* Zr-Ti-Ta-W compound ZrTiTa12W2 in Fm-3, uniaxially strained by +3% along [110]: r2SCAN density of states within about 0.4 eV of the Fermi level 0.903 states/eV per atom, energy relative to the unstrained cell 6.991 meV/atom, uniaxial stress, positive in tension 4.153 GPa
* Co8Fe4GaSi3 (cobalt iron gallium silicide) in Pm-3m: PBEsol density of states within about 0.4 eV of the Fermi level 1.057 states/eV per atom, spin polarisation near the Fermi level -65.75 %, largest spin moment on one atom 2.716 μB